Within DFT-r2SCAN, the Mössbauer hyperfine parameters of 121Sb in nickel palladium antimonide Ni9PdSb2 (No. 123) is found to have an antimony isomer shift referenced to InSb of 3.07 mm/s, a Mössbauer quadrupole coupling of antimony of -0.11 mm/s, an electric field gradient (EFG) V_zz at antimony nuclei of 0.25 ×10²¹ V/m² and a (V_xx − V_yy)/V_zz at the Sb site of 0.00.
The Mössbauer hyperfine parameters of 121Sb in AuSbSe (No. 31) was studied in r2SCAN+rVV10, where its antimony isomer shift referenced to InSb equals -2.87 mm/s, its Mössbauer quadrupole coupling of antimony equals -9.12 mm/s, its electric field gradient (EFG) V_zz at antimony nuclei equals 20.8 ×10²¹ V/m² and its (V_xx − V_yy)/V_zz at the Sb site equals 0.00.
The Mössbauer hyperfine parameters of 121Sb in silver gold antimonide Ag6Au5Sb (No. 71) was studied in DFT-r2SCAN, where its antimony isomer shift referenced to InSb equals -1.98 mm/s, its Mössbauer quadrupole coupling of antimony equals 2.18 mm/s, its electric field gradient (EFG) V_zz at antimony nuclei equals -4.96 ×10²¹ V/m² and its (V_xx − V_yy)/V_zz at the Sb site equals 0.23.
Within r2SCAN+rVV10, the Mössbauer hyperfine parameters of 121Sb in AuGeSb2 (No. 122) is found to have an antimony isomer shift referenced to InSb of -0.73 mm/s, a Mössbauer quadrupole coupling of antimony of 5.62 mm/s, an electric field gradient (EFG) V_zz at antimony nuclei of 12.8 ×10²¹ V/m² and a (V_xx − V_yy)/V_zz at the Sb site of 0.98.
Within DFT-r2SCAN, the Mössbauer hyperfine parameters of 121Sb in palladium tin antimonide PdSnSb (No. 14) is found to have an antimony isomer shift referenced to InSb of -0.73 mm/s, a Mössbauer quadrupole coupling of antimony of -4.56 mm/s, an electric field gradient (EFG) V_zz at antimony nuclei of 10.4 ×10²¹ V/m² and a (V_xx − V_yy)/V_zz at the Sb site of 0.28.
The Mössbauer hyperfine parameters of 121Sb in niobium molybdenum antimonide Nb5MoSb2 (No. 115) was studied in DFT-r2SCAN, where its antimony isomer shift referenced to InSb equals 3.40 mm/s, its Mössbauer quadrupole coupling of antimony equals -1.06 mm/s, its electric field gradient (EFG) V_zz at antimony nuclei equals 2.42 ×10²¹ V/m² and its (V_xx − V_yy)/V_zz at the Sb site equals 0.58.
Within r2SCAN+rVV10, the Mössbauer hyperfine parameters of 121Sb in SbOSe (No. 5) is found to have an antimony isomer shift referenced to InSb of -5.07 mm/s, a Mössbauer quadrupole coupling of antimony of 13.22 mm/s, an electric field gradient (EFG) V_zz at antimony nuclei of -30.1 ×10²¹ V/m² and a (V_xx − V_yy)/V_zz at the Sb site of 0.15.
Within r2SCAN+rVV10, the Mössbauer hyperfine parameters of 121Sb in Zr3SbS8 (No. 166) is found to have an antimony isomer shift referenced to InSb of -2.50 mm/s, a Mössbauer quadrupole coupling of antimony of 1.54 mm/s, an electric field gradient (EFG) V_zz at antimony nuclei of -3.52 ×10²¹ V/m² and a (V_xx − V_yy)/V_zz at the Sb site of 0.00.
The Mössbauer hyperfine parameters of 121Sb in gold zinc antimonide Au6ZnSb (No. 12) was studied in DFT-r2SCAN, where its antimony isomer shift referenced to InSb equals -3.66 mm/s, its Mössbauer quadrupole coupling of antimony equals 2.60 mm/s, its electric field gradient (EFG) V_zz at antimony nuclei equals -5.93 ×10²¹ V/m² and its (V_xx − V_yy)/V_zz at the Sb site equals 0.37.
The Mössbauer hyperfine parameters of 121Sb in scandium bismuth antimonide Sc2BiSb (No. 194) was studied in r2SCAN+rVV10, where its antimony isomer shift referenced to InSb equals 1.37 mm/s, its Mössbauer quadrupole coupling of antimony equals -0.77 mm/s, its electric field gradient (EFG) V_zz at antimony nuclei equals 1.75 ×10²¹ V/m² and its (V_xx − V_yy)/V_zz at the Sb site equals 0.00.
Within DFT-r2SCAN, the Mössbauer hyperfine parameters of 121Sb in ZrSiSb (No. 129) is found to have an antimony isomer shift referenced to InSb of 0.27 mm/s, a Mössbauer quadrupole coupling of antimony of -2.97 mm/s, an electric field gradient (EFG) V_zz at antimony nuclei of 6.77 ×10²¹ V/m² and a (V_xx − V_yy)/V_zz at the Sb site of 0.00.
The Mössbauer hyperfine parameters of 121Sb in Mn3Cr2Sb(PO4)6 (No. 1) was studied in DFT-r2SCAN, where its antimony isomer shift referenced to InSb equals 9.00 mm/s, its Mössbauer quadrupole coupling of antimony equals -1.09 mm/s, its electric field gradient (EFG) V_zz at antimony nuclei equals 2.48 ×10²¹ V/m² and its (V_xx − V_yy)/V_zz at the Sb site equals 0.77.